crystal, symmetry, system, theory, remark, volume [Å³/atom]
NbMo3S7Se, P3m1, -, HSE06+D3(BJ), -, 17
D022 NbAl3, I4/mmm, -, GGA-PBEsol, -, 16
Ba2MgAg3Sn4, P-4m2, -, r²SCAN, -, 27
As1 Cl3, R-3, -, r2SCAN+D3(BJ), -, 30
Co1 Ni6 Si7, P4/mmm, -1.5% biaxial strain parallel to (100), GGA-PBEsol, -, 11
As1 Ba1 Sr1, I4/mmm, -, r²SCAN, -, 35
CuAgF2, Pmma, -, vdW-DF3-opt2, -, 12
Ba2 Ga1 O6 V1, Fm-3m, -, r²SCAN, -, 12
Mn1 Mo1 Ni2, I4/mmm, -, r²SCAN, doubtful, 12
Ac2 K1 Os1 Se6, Fm-3m, -, LDA, doubtful, 26
Ni2AgSn6, C2/m, +0.75% biaxial strain in the (001) plane, r²SCAN, -, 22
Au1 Cu1 Pd6, P2/m, -, GGA-PBEsol, -, 15
Sc5RhPd4, P4/mmm, -2% biaxial strain in the (100) plane, GGA-PBEsol, -, 17
S5 Ta1 Te3 W3, Pm, -, r2SCAN+D3(BJ), -, 21
Co2 Cu1 Sn2, Pmma, -, GGA-PBEsol, -, 15
ordered In0.5Ga0.5N, R-3m, -, r2SCAN0, -, 11